| crystal | symmetry | functional | result |
|---|---|---|---|
| NiRh₄Pd intermetallic | P4/mmm, #123 | r2SCAN meta-GGA | Curie temp. 383 K |
| TiTa₁₄Cr intermetallic | Cmmm, #65 | r2SCAN meta-GGA | Curie temp. 119 K; mean-field critical temperature 157 K; asymptotic Curie temperature 157 K; magnon band width 62 meV |
| Fe₃TeO₈ | P2, #3 | r2SCAN meta-GGA | Curie temp. 349 K; mean-field critical temperature 527 K; Dsw 342 meV Å²; exchange stiffness 4.4 pJ/m |
| europium iridium germanide (EuIr₂Ge₂) | I4/mmm, #139 | r²SCAN+U | Curie temp. 13 K; mean-field critical temperature 14 K; asymptotic Curie temperature 14 K; magnon band width 1.8 meV |
| HfAgAu intermetallic | I4mm, #107 | r2SCAN meta-GGA | Curie temp. 70 K; mean-field critical temperature 98 K; magnon band width 274 meV |
| Ag3CrCl2F6 | C2/m | r2SCAN meta-GGA | Curie temp. 136 K; mean-field critical temperature 178 K; asymptotic Curie temperature 178 K; magnon band width 80 meV |
| strontium rhodium oxide (Sr₂RhO₄) | I4/mmm, #139 | r2SCAN meta-GGA | Curie temp. 262 K |
| TiMn intermetallic | Pm3̄m, #221 | r2SCAN meta-GGA | Curie temp. 814 K; mean-field critical temperature 986 K; asymptotic Curie temperature 985 K; magnon band width 577 meV; Dsw 1280 meV Å²; exchange stiffness 18 pJ/m |